Computed values

Task: estimate the LAK on r²SCAN geometries result for an O atom (bonded to 1 In, 1 Ga and 1 Zn; 2.50 Å from the defect) at interstitial H (charge +1; as a hydroxyl; nearest metals Zn at 2.4 Å, In at 2.5 Å, Zn at 2.8 Å, Zn at 2.9 Å and Ga at 3.2 Å) in amorphous InGaZnO4 of low density (4.75 g/cm³) (remark: such values missed their lab check; a learned potential made the glass; includes a lasting rearrangement of the glass).
Answer: ¹⁷O quadrupole coupling constant (C_Q) 4.27 MHz

Q: What does LAK on r²SCAN geometries give for an O atom (bonded to 2 In and 2 Zn; 3.32 Å from the defect) at interstitial H (charge +1; as a hydroxyl; nearest metals In at 2.3 Å, Zn at 2.5 Å, In at 2.6 Å, Zn at 3.0 Å and In at 3.1 Å) in amorphous In-Ga-Zn oxide (In:Ga:Zn = 2:1:3) (remark: such values missed their lab check; a learned potential made the glass)?
A: The ¹⁷O quadrupole coupling constant (C_Q) is -1.86 MHz.

Task: estimate the LAK on r²SCAN geometries result for an O atom (bonded to 3 In; 1.48 Å from the defect) at an O vacancy holding one H (charge +1; as H on metal; the missing O was bonded to 3 In; nearest metals In at 1.6 Å, In at 2.2 Å, In at 2.4 Å, In at 3.1 Å and In at 3.8 Å) in a-In$_{2}$O$_{3}$ (remark: such values missed their lab check; a learned potential made the glass; includes a lasting rearrangement of the glass).
Answer: ¹⁷O quadrupole coupling constant (C_Q) 4.99 MHz

Q: What does HSE06 on r²SCAN geometries give for an O atom (bonded to 2 Ga and 1 Zn; 2.28 Å from the defect) at interstitial H (charge -1; as a hydroxyl; nearest metals Zn at 2.6 Å, In at 2.6 Å, In at 2.7 Å, Ga at 3.0 Å and Ga at 3.1 Å) in amorphous oxide with a metal composition of In:Ga:Zn = 1:3:2 (remark: such values missed their lab check; a learned potential made the glass; metals trap two of the electrons, and in HSE06 such forms are almost never as stable as charge +1)?
A: The ¹⁷O quadrupole coupling constant (C_Q) is 4.06 MHz.

Q: What does LAK on r²SCAN geometries give for an O atom (bonded to 4 In; 3.37 Å from the defect) at an O vacancy (charge +2; the missing O was bonded to 4 In; nearest metals In at 2.4 Å, Ga at 2.4 Å, In at 2.6 Å, In at 2.7 Å and In at 2.7 Å) in amorphous oxide with a metal composition of In:Ga:Zn = 3:1:1 (remark: such values missed their lab check; a learned potential made the glass; the structure isn't a minimum in HSE06)?
A: The ¹⁷O quadrupole coupling constant (C_Q) is -2.47 MHz.

Task: estimate the r²SCAN result for an O atom (bonded to 2 In and 2 Zn; 2.99 Å from the defect) at interstitial H (charge -1; as H on metal; nearest metals In at 1.8 Å, In at 2.1 Å, Zn at 2.2 Å, Zn at 2.8 Å and Ga at 3.0 Å) in amorphous oxide with a metal composition of In:Ga:Zn = 4:1:1 (remark: such values missed their lab check; a learned potential made the glass; the structure isn't a minimum in HSE06; usually not the lowest form at this charge).
Answer: ¹⁷O quadrupole coupling constant (C_Q) -2.27 MHz and electric-field-gradient (EFG) asymmetry η 0.74

Task: estimate the LAK on r²SCAN geometries result for an O atom (bonded to 1 In, 1 Ga and 2 Zn at 1.83 to 2.22 Å) in amorphous oxide with a metal composition of In:Ga:Zn = 1:1:2 (undefected host, quenched structure no. 5) (remark: such values missed their lab check; a learned potential made the glass).
Answer: ¹⁷O quadrupole coupling constant (C_Q) -2.80 MHz

Task: estimate the HSE06 on r²SCAN geometries result for an O atom (neighbours Zn at 1.96 Å (which has 4 O), Zn at 1.98 Å (4 O), In at 2.25 Å (5 O), In at 2.29 Å (6 O); 2.46 Å from the defect) at interstitial H (charge -1; as H on metal; nearest metals Zn at 1.6 Å, In at 2.1 Å, Ga at 2.7 Å, Zn at 2.8 Å and In at 3.2 Å) in amorphous oxide with a metal composition of In:Ga:Zn = 2:1:1 (remark: such values missed their lab check; a learned potential made the glass; usually not the lowest form at this charge).
Answer: ¹⁷O quadrupole coupling constant (C_Q) 4.68 MHz and electric-field-gradient (EFG) asymmetry η 0.77

Q: What does LAK on r²SCAN geometries give for an O atom (bonded to 1 In and 2 Ga; 3.48 Å from the defect) at an O vacancy (charge 0; the missing O was bonded to 1 In and 2 Ga; nearest metals Ga at 1.7 Å, Ga at 1.7 Å, In at 2.5 Å, In at 2.9 Å and Ga at 3.2 Å) in amorphous In-Ga oxide (In:Ga = 1:1) (remark: such values missed their lab check; a learned potential made the glass)?
A: The ¹⁷O quadrupole coupling constant (C_Q) is 3.71 MHz.

Q: What does r²SCAN give for an O atom (bonded to 3 In and 1 Ga; 2.80 Å from the defect) at an O vacancy holding one H (charge -1; as H on metal; the missing O was bonded to 1 In and 2 Ga; nearest metals Ga at 1.7 Å, Ga at 1.9 Å, In at 2.0 Å, In at 3.2 Å and Ga at 3.2 Å) in In-Ga-O in the amorphous phase (In:Ga at. ratio 3:1) (remark: such values missed their lab check; a learned potential made the glass; it may ionize in a larger cell; metals trap two of the electrons, and in HSE06 such forms are almost never as stable as charge +1)?
A: The ¹⁷O quadrupole coupling constant (C_Q) is -1.49 MHz and the electric-field-gradient (EFG) asymmetry η is 0.50.

Q: What does r²SCAN give for an O atom (bonded to 3 In and 1 Zn; 3.14 Å from the defect) at interstitial H (charge -1; as a hydroxyl; nearest metals In at 2.6 Å, In at 2.6 Å, Zn at 2.7 Å, In at 2.7 Å and Zn at 2.7 Å) in In-Zn-O in the amorphous phase (In:Zn at. ratio 1:1) (remark: such values missed their lab check; a learned potential made the glass; the structure isn't a minimum in HSE06; it may ionize in a larger cell; metals trap two of the electrons, and in HSE06 such forms are almost never as stable as charge +1; includes a lasting rearrangement of the glass)?
A: The ¹⁷O quadrupole coupling constant (C_Q) is 2.19 MHz and the electric-field-gradient (EFG) asymmetry η is 0.61.

Q: What does LAK on r²SCAN geometries give for an O atom (bonded to 2 In and 1 Ga; to 1 In, 1 Ga and 1 Zn without the defect; 3.09 Å from the defect) at interstitial H (charge -1; as a hydroxyl; nearest metals Zn at 2.5 Å, In at 2.7 Å, In at 2.8 Å, Ga at 2.9 Å and Zn at 2.9 Å) in amorphous oxide with a metal composition of In:Ga:Zn = 2:2:1 (remark: such values missed their lab check; a learned potential made the glass; it may ionize in a larger cell; metals trap two of the electrons, and in HSE06 such forms are almost never as stable as charge +1; includes a lasting rearrangement of the glass; the sign means little, as η is near 1)?
A: The ¹⁷O quadrupole coupling constant (C_Q) is -3.08 MHz.